Calculated properties

## interstitial O near the interfaces of the HfO2/SiO2/Si(110) structure, 1.1 Å into the amorphous HfO2 from interface 3, the second interface of SiO2 with HfO2, bonded to 3 Hf + 1 O at charge 0, bonded to 2 Hf at charge -2, Fermi level at the VBM of Si, against O2 molecules
DFT-HSE06 results
remark: one site in one model; not checked against measurements
defect formation energy in charge state 0: 1.19 eV
defect formation energy in charge state -1: 0.70 eV

## reaction Si3H8* → SiH3SiH2* + SiH3* on Si-terminated MnP-type RhSi(011) (axes b < a < c) precovered with 4.4 PF3 per nm², slab cell with a surface area of 1.58 nm²
rev-vdW-DF2 results
remark: not checked against measurements; it may split as it lands; an adsorbed state may be short-lived
ΔE of reaction with adsorbates at infinite separation: -0.48 eV

## monoclinic hafnium oxide (P21/c), Si_{Hf}–Si_{Hf}, total magnetization (μB): 0 for q = -2, 1 for q = -3, metastable minimum for q = -2
DFT-r2SCAN results
remark: a lower electronic state was found; one charge is never the lowest (negative U); the pair isn't bound at some charges; one vibration describes it poorly; one charge would lose its carrier to a band; from an extrapolated curve; such values missed their lab check
S (q = -3, from the q = -2 geometry): 58

## m-zirconia, Sc_{Zr}–Al_{Zr}, charge -1, spin 1/2, about C1 symmetry, nucleus: Zr with 7 O at 2.05 to 2.31 Å, 2.31 Å from the atom with the most spin
DFT-HSE06 results
remark: this charge is never the stable one; the isotropic part is numerically unsure by about 3 MHz; the isotropic part lacks core polarization
A(⁹¹Zr) principal value (smallest in magnitude): 9.18 MHz
A(⁹¹Zr) principal value (middle in magnitude): 9.61 MHz
⁹¹Zr hyperfine interaction tensor eigenvalue of greatest magnitude: 11.2 MHz

## intermediate in the aqueous cleavage of the Si-N bond of SiH(OH)2-NHSiH3 (a cluster model of silicon nitride) by OH⁻ with N(CH3)4⁺, 3 further explicit waters, etchant at 1 mol/L, its parts already together, associative path; at this point: adduct
B3LYP-D4/C-PCM results
Si(central)–N(leaving) bond length: 1.746 Å

## clean GaN(10-10) slab, S atom (in F3S; bonded to 3 F, and to N of the surface) of reacted SF6 (split into F3S (on N), F (on N) and 2 × F (on Ga)), adsorption density 1.01 nm⁻²
r²SCAN ΔSCF on r²SCAN+rVV10 geometries results
remark: not checked against measurements; other products may be lower; less sure, as electrons probably drifted into a level that the hole pulls down
S 2p3/2 binding energy shift relative to S bonded to 6 F in gas-phase SF6: -7.03 eV
final-state relaxation contribution to the S 2p3/2 chemical shift from sulfur bonded to 6 fluorine atoms in the free SF6 molecule: -2.83 eV

## N2O* → NO* + N*, Rh(111), 2.5 Me-amd nm⁻² precoverage, 1.57 nm² cell, Me-amd: N,N'-dimethylacetamidinate
rev-vdW-DF2 results
d(N–N) at the saddle point for the bond being cleaved: 1.69 Å
imaginary frequency of the transition state (magnitude, rigid slab): 305 cm-1
net Bader charge of the adsorbate at the transition state: -1.07 e
zero-point energy correction to the forward activation energy: -0.04 eV

## adsorbate-free Ir(111), N atom (in C2H6N; bonded to 2 C, and to 2 Ir of the surface) of the adsorbed product of the step Ti(NMe2)4 → Ti(NMe2)3* + NMe2*, adsorption density 0.98 nm⁻²
r²SCAN ΔSCF on r²SCAN+rVV10 geometries results
remark: not checked against measurements; the product may have lower forms
N 1s BE shift vs. N bonded to 2 C and Ti in Ti(NMe2)4(g) (adsorbate-free surface WF added): 1.38 eV
initial-state part of the N 1s shift (relative to N bonded to 2 C and Ti in gaseous Ti(NMe2)4, after adding the adsorbate-free surface's work function): 4.09 eV
final-state (screening) part of the N 1s shift (relative to N bonded to 2 C and Ti in gaseous Ti(NMe2)4, after adding the adsorbate-free surface's work function): -2.71 eV

## α-cristobalite SiO2(101) with 4.9 single silanols per nm², reaction Al-O-H* + AlMe3 → Al-O-AlMe2* + CH4 (next cycle's ligand exchange; following O-H* + AlMe3 → O-AlMe2* + CH4 and then O-AlMe2* + H2O → O-AlMe(OH)* + CH4 and then O-AlMe(OH)* + H2O → O-Al(OH)2* + CH4; the grafted Al is bonded to one O and one OH of the surface), 1.63 nm² cell
r²SCAN+rVV10 results
remark: the reference surface relaxed to a lower form; the starting fragment isn't quite the equation's
E_HOMO − E_vac of the slab before the reaction step: -7.58 eV
lowest unoccupied energy level of the starting slab with respect to vacuum: -1.37 eV
μz(TS) − μz(initial surface) per cell with z pointing out of the surface: -0.10 e Å

## Si(110) with a single hydrogen atom chemisorbed on each first-layer silicon atom, etch step (*Si)(*SiH)2Si• + XeF2(g) → (*Si)(*SiH)2SiF + XeF(g) (the dangling bond taking F from XeF2), A_cell = 1.25 nm²
RPBE//r²SCAN+rVV10 results
remark: r2SCAN+rVV10 missed its lab check on barriers; a barrierless path may exist; semilocal DFT tends to lower or remove radicals' barriers
reaction barrier measured from the adsorbed initial state: 0.10 eV
ETS (relative to separated reactants): 0.23 eV

## tetragonal SrTiO3 (I4/mcm), Mo on Ti's site, charge +1, spin 1/2, about C1 symmetry, nucleus: O with 1 Mo at 1.89 Å, 1 Ti at 2.10 Å and 2 Sr at 2.72 to 2.73 Å, 1.89 Å from the atom with the most spin
PBEsol on HSE06 geometries results
remark: some of the distortion may be the host's own
isotropic part of the ¹⁷O hyperfine tensor: 1.17 MHz
electron–nuclear dipolar coupling constant T for ¹⁷O (A∥ = A_iso + 2T): -0.93 MHz
electric quadrupole interaction constant eQV_zz/h of O-17: -0.36 MHz
∫(ρ↑ − ρ↓) dV over the atom's Voronoi cell: -0.008 electrons

## SiH3CH3* → SiH2CH3* + H* over Si-terminated TaSi2(10-12) in the presence of 7.9 CH3O per nm², slab cell with a surface area of 1.53 nm²
optB88-vdW//rev-vdW-DF2 results
remark: the same calculation in rev-vdW-DF2 missed its lab check on clean surfaces' barriers; the surface itself rearranges; the layer rearranges into a higher form than its reference, and a lower one may exist; an adsorbed state may be short-lived; the layer rearranges into a lower form than its reference; the layer has a lower arrangement that the search missed; counts from the reactant's rearranged layer; the top may be too high, as its layer is in a higher form than the reactant's; the search may have missed a lower arrangement of the layer; may include a further rebuilding of the surface; the barrier may be far too high, as the top wasn't joined to the reactant; no saddle, as the path falls straight to the products
peak energy of the proposed pathway relative to the adsorbed products at infinite separation: 0.56 eV

## an intermediate of the gas-phase ligand exchange ScBr3 + BCl3 → ScBr2Cl + BBrCl2, singlet, with both the old and the new bonds
ωB97X-D3(BJ) results
ΔS with respect to the free reactants at 298 K and 1 bar: -156.9 J/(mol K)
Sc–Cl bond length (additional bond between the reactants): 2.66 Å
Mayer bond order (MBO) of the additional Sc–Cl bond linking the reactants: 0.39
q_Hirshfeld (first reactant fragment): 0.01 e

## regular Al-O bond near the interface of Al2O3-covered Si(001), 1.8 Å into the amorphous Al2O3 from interface 1, the upper (001) face of Si against Al2O3, total charge 0, reaction: Al-O + H2O → Al-OH + H-O
DFT-r2SCAN results
remark: one path at one site in one model; an end point may not be fully relaxed; more than one step, with one saddle converged; the path dips below its start; only H's modes are counted, with one too many at the saddle; not checked against measurements
ZPE correction to the forward barrier (H): -0.025 eV
change in forward barrier height due to zero-point energy, deuterated: -0.017 eV
zero-point energy correction to the reverse barrier for hydrogen: 0.006 eV
zero-point shift of the backward barrier, ²H: 0.005 eV
ΔE_ZPE (reaction, H): -0.031 eV
zero-point energy contribution to ΔE of reaction, with deuterium: -0.022 eV

## reaction Zn(iPr-amd)(C2H5)* → Zn(iPr-amd)* + C2H5* on Cu(111), iPr-amd: N,N'-diisopropylacetamidinate
harmonic transition-state theory on optB88-vdW//rev-vdW-DF2 results
remark: the same calculation in rev-vdW-DF2 missed its lab check on barriers
log10 k_fwd (s⁻¹) at 200 °C: 5.4
log10 k_fwd (s⁻¹) at 300 °C: 6.7
log10 k_fwd (s⁻¹) at 400 °C: 7.5
log10(k_rev/s⁻¹) at 300 °C, per site at unit coverages: 4.7
common logarithm of the reaction probability per molecule striking the surface from the gas at 300 °C: 0.0

## AlN (aluminum nitride), Na_{Al}, charge -1, spin 1/2, about Cs symmetry, nucleus: Na with 4 N at 2.17 to 2.22 Å, part of the defect, 2.22 Å from the atom with the most spin
DFT-HSE06 results
²³Na NQCC: 6.27 MHz
asymmetry of the EFG tensor: 0.31
∫(ρ↑ − ρ↓) dV over the atom's Voronoi cell: 0.028 electrons
atomic s spin population ρs (PAW sphere): -0.001 electrons
Np↑ − Np↓ in the atom's PAW sphere: 0.011 electrons

## the aqueous cleavage of the Si-N bond of SiF3-NHCH3 (a cluster model of SiCN) by HF with H3O⁺, 3 further explicit waters, etchant at 1 mol/L, its parts already together, associative path
ωB97M-V/SMD//B3LYP-D4 results
remark: this method missed its lab check; ωB97M-V's Si-N barriers are far below those from measured etch rates
Gibbs free energy of activation ΔG‡ at 25 °C for the greatest climb from the reactants or any previously reached minimum: 72.6 kJ mol⁻¹
log10 of the Eyring rate constant per bond (s⁻¹) at 25 °C and 1 M preassociated etchant: 0.1

## the reaction MoCl5(g) + 5/3 Al(CH3)3(g) → Mo(s) + 5/3 AlCl3(g) + 5/2 C2H6(g)
ωB97M(2) with measured sublimation enthalpies results
remark: the same calculation in ωB97M-V missed its lab check
enthalpy of reaction at 298 K: -7.01 eV

## reaction Ti(CH3CH(CH3)O)4* → Ti(CH3CH(CH3)O)3* + CH3CH(CH3)O* on Si-terminated C54-TiSi2(111) precovered with 2.8 CH3CH(CH3)O per nm², slab cell with a surface area of 1.82 nm²
harmonic transition-state theory on RPBE//rev-vdW-DF2 results
remark: the surface itself rearranges; the search may have missed a lower arrangement of the layer; may be too fast, as any rise to the separated fragments isn't counted; the reactant is unbound in this method, so this means little
log10 k_fwd (s⁻¹) at 200 °C: -23.3
log10 k_fwd (s⁻¹) at 300 °C: -17.5
log10 k_fwd (s⁻¹) at 400 °C: -13.5

## ZnTe (F-43m) with I on 6.25% of the Te sites (1.1×10²¹ cm⁻³), periodic array of neutral dopants, at the undoped r2SCAN+rVV10 lattice, no spin-orbit coupling
LAK on r²SCAN geometries results
remark: not checked against measurements
calculated undoped host band gap: 2.134 eV

## rutile (titanium dioxide), Mn_{Ti}, spin magnetic moments of 3 and 4 μB in charge states 0 and -1, respectively
DD-r²SCAN results
remark: depends on the cell's size
(1-/0) defect level above the top of the valence band: 1.74 eV
(1-/0) defect level below the bottom of the conduction band: 1.73 eV

## gas-phase dissociative ionization e⁻ + V(SiMe3)Cl3 → VCl3 + SiMe3⁺ + 2 e⁻
ωB97M-V//ωB97X-D3(BJ) results
remark: not checked against measurements
0 K thermochemical threshold energy: 7.78 eV

## HCl-assisted oxidation of Si(OSiH3)(SiH3)2-H at its Si-H bond by H2O2 in aqueous solution (Si native oxide cluster model), 3 additional explicit water molecules, 1 M preassociated etchant, stepwise oxidation
r²SCAN-D4/SMD//B3LYP-D4 results
remark: this method missed its lab check
ΔGRC relative to isolated reactants (T = 25 °C): 32.5 kJ mol⁻¹
Gibbs free energy change for forming the intermediate adduct from the separated reactants at 25 °C: 96.0 kJ mol⁻¹
second transition-state free energy at 25 °C for oxygen–hydrogen bond formation with hydrogen transfer and cleavage of the Si–H and O–O bonds, referenced to infinitely separated reactants: 78.0 kJ mol⁻¹
free energy of the product complex with respect to the isolated reactants at 25 °C: -423.7 kJ mol⁻¹

## scission of Al(CH3O)I2* into AlI2* and CH3O* on Al-terminated ZrAl3 (110) in the D0₂₃ (ZrAl3-type) structure
harmonic transition-state theory on optB88-vdW//rev-vdW-DF2 results
remark: the same calculation in rev-vdW-DF2 missed its lab check on barriers
log10 k_fwd (s⁻¹) at 200 °C: 5.0
log10 k_fwd (s⁻¹) at 300 °C: 6.4
log10 k_fwd (s⁻¹) at 400 °C: 7.4
log10(k_rev/s⁻¹) at 300 °C, per site at unit coverages: 8.8
common logarithm of the reaction probability per molecule striking the surface from the gas at 300 °C: 0.0